Si (P6₃/mmc), Zr_Si at the (0001) I3 (T2) stacking fault, charge 0, relative to its site in the bulk by PBEsol on rescaled r²SCAN geometries (VASP) (remark: not checked against measurements) => E_seg (hexagonal stacking, 1.2 Å from the fault midplane) 0.577 eV, site energy at 2.0 Å from the fault center (cubic stacking) -0.022 eV
SiC (F4̄3m), Ge_Si at the (111) intrinsic stacking fault, charge 0, relative to its site in the bulk by r²SCAN (VASP) (remark: not checked against measurements) => site energy at 0.3 Å from the fault center toward the cation face (hexagonal stacking) -0.007 eV, site energy at 2.2 Å from the fault center toward the anion face (hexagonal stacking) -0.017 eV, relative energy of the site with local cubic stacking 2.8 Å from the fault midplane on the cation-face side 0.014 eV, site energy at 4.7 Å from the fault center toward the anion face (cubic stacking) 0.002 eV, site energy at 12.3 Å from the fault center toward the anion face (cubic stacking) 0.000 eV
Ge (Fd-3m), interstitial Ar at the intrinsic stacking fault on (111), charge 0, relative to its lowest site in the bulk by HSE06 on r²SCAN geometries (VASP) (remark: not checked against measurements) => E_site at d = 1.6 Å from the fault center (next to 6 Ge) -1.403 eV
AlSb (F-43m), P on Sb's site at the intrinsic stacking fault on (111), charge 0, relative to its site in the bulk by r²SCAN (VASP) (remark: not checked against measurements) => site energy at 0.5 Å from the fault center toward the anion face (hexagonal stacking) 0.026 eV, site energy at 3.1 Å from the fault center toward the cation face (hexagonal stacking) 0.022 eV, site energy at 4.0 Å from the fault center toward the anion face (cubic stacking) 0.008 eV, site energy at 11.2 Å from the fault center toward the anion face (cubic stacking) 0.000 eV
Al (Fm-3m), Sb on Al's site at the intrinsic stacking fault on (111), relative to its site in the bulk by PBEsol on rescaled r²SCAN geometries (VASP) (remark: not checked against measurements) => E_seg (hexagonal stacking, 1.2 Å from the fault midplane) -0.120 eV, site energy at 3.5 Å from the fault center (cubic stacking) -0.020 eV
InP (F-43m), Sc on In's site at the intrinsic stacking fault on (111), charge 0, relative to its site in the bulk by PBEsol on rescaled r²SCAN geometries (VASP) (remark: not checked against measurements) => site energy at 0.4 Å from the fault center toward the cation face (hexagonal stacking) -0.059 eV, site energy at 3.0 Å from the fault center toward the anion face (hexagonal stacking) -0.043 eV
GaAs (F-43m), P on As's site at the coherent twin boundary on (111), a rotation twin, charge 0, relative to its site in the bulk by r²SCAN (VASP) (remark: not checked against measurements) => site energy at 1.2 Å from the fault center toward the cation face (hexagonal stacking) 0.008 eV, site energy at 2.1 Å from the fault center toward the anion face (cubic stacking) 0.000 eV, relative energy of the site with local cubic stacking 4.5 Å from the fault midplane on the cation-face side 0.000 eV, site energy at 5.3 Å from the fault center toward the anion face (cubic stacking) 0.000 eV
AlP (F4̄3m), C_P at the (111) intrinsic stacking fault, charge -1, relative to its site in the bulk on the polar fault's lower-energy side by HSE06 on r²SCAN geometries (VASP) (remark: not checked against measurements; uncertain by about 0.005 eV from the potential step across the fault) => site energy at 0.4 Å from the fault center toward the anion face (hexagonal stacking) 0.029 eV, site energy at 2.8 Å from the fault center toward the cation face (hexagonal stacking) 0.047 eV, site energy at 3.6 Å from the fault center toward the anion face (cubic stacking) 0.011 eV
BP (F-43m), Te on P's site at the coherent twin boundary on (111), a rotation twin, charge +1, relative to its site in the bulk on the polar fault's lower-energy side by PBEsol on rescaled r²SCAN geometries (VASP) (remark: not checked against measurements; uncertain by about 0.005 eV from the potential step across the fault) => site energy at 1.0 Å from the fault center toward the cation face (hexagonal stacking) -0.050 eV, site energy at 1.6 Å from the fault center toward the anion face (cubic stacking) -0.006 eV
GaSb (F4̄3m), tellurium on an antimony site at an antiphase domain boundary lying on (110), charge +1, relative to its site in the bulk by HSE06 on r²SCAN geometries (VASP) (remark: not checked against measurements) => E_seg (1.2 Å from the fault midplane, coordinated by 3 Ga + 1 Sb) 0.235 eV, E_site at d = 3.2 Å from the fault center (next to 4 Ga) -0.026 eV
Cu (Fm-3m), solute Mo on the (111) surface, unreconstructed, with the A step (close-packed, with a square microfacet), on the vicinal (557) surface with terraces 12.4 Å wide, one Mo per 7.6 Å of step, relative to Mo in place of a top-layer Cu atom in the terrace's middle by r²SCAN+rVV10 on rescaled PBEsol geometries (remark: not checked against measurements; a single point with large forces left, so relaxing it would change the energy; relaxed with another moment than this method's; a lower electronic state may be missing) => site energy of the solute embedded in the step edge in place of one copper atom 0.20 eV, relative energy of the solute on a first-layer Cu lattice site at the base of the step -0.20 eV, site energy as a step-attached adatom (extra Cu atom referenced to the bulk) 0.56 eV, terrace adatom site energy E_site (bulk reference for the extra host Cu atom) 1.32 eV
Ag (Fm3̄m), Te_Ag at the (111) intrinsic stacking fault, relative to its site in the bulk by RPBE on rescaled r²SCAN geometries (VASP) (remark: not checked against measurements) => E_seg (hexagonal stacking, 1.2 Å from the fault midplane) -0.040 eV, site energy at 3.6 Å from the fault center (cubic stacking) -0.019 eV
InAs (F4̄3m), Si_As at the (111) intrinsic stacking fault, charge -1, relative to its site in the bulk on the polar fault's lower-energy side by HSE06 on r²SCAN geometries (VASP) (remark: not checked against measurements; uncertain by about 0.005 eV from the potential step across the fault) => site energy at 0.4 Å from the fault center toward the anion face (hexagonal stacking) 0.029 eV, site energy at 3.1 Å from the fault center toward the cation face (hexagonal stacking) 0.037 eV, site energy at 4.0 Å from the fault center toward the anion face (cubic stacking) 0.006 eV
Al₃Sc (Pm3̄m), W replacing Sc at the coherent twin interface with (111) twin plane, a mirror twin, relative to its site in the bulk by PBEsol on rescaled r²SCAN geometries (VASP) (remark: not checked against measurements; the reference site may not be converged) => E_site at d = 0.0 Å from the fault center (next to 12 Al) 0.040 eV, E_site at d = 2.3 Å from the fault center (next to 12 Al) -0.104 eV
AlN (F4̄3m), Cd_Al at the (111) intrinsic stacking fault, charge -1, relative to its site in the bulk on the polar fault's lower-energy side by HSE06 on r²SCAN geometries (VASP) (remark: not checked against measurements; uncertain by about 0.02 eV from the potential step across the fault) => site energy at 0.3 Å from the fault center toward the cation face (hexagonal stacking) 0.465 eV, site energy at 2.2 Å from the fault center toward the anion face (hexagonal stacking) 0.126 eV, site energy at 4.7 Å from the fault center toward the anion face (cubic stacking) -0.036 eV
Mo (Im3̄m), Al impurity on the (110) surface, unreconstructed, with the step along [1-11], on the vicinal (5 4 -1) surface with terraces 11.5 Å wide, one Al per 8.1 Å of step, relative to Al in place of a top-layer Mo atom in the terrace's middle by RPBE on rescaled PBEsol geometries (remark: not checked against measurements) => site energy of the solute embedded in the step edge in place of one molybdenum atom -0.05 eV, relative energy of the solute on a first-layer Mo lattice site at the base of the step 0.60 eV, site energy as a step-attached adatom (extra Mo atom referenced to the bulk) 0.29 eV, terrace adatom site energy E_site (bulk reference for the extra host Mo atom) 1.11 eV